Calculated properties

At the LDA level, orthorhombic NbO2 (niobium oxide) (No. 61) (remark: doubtful: it includes the strain energy of another functional's geometry) shows a relative total energy (I41/a phase taken as zero) of 1.06 meV per atom.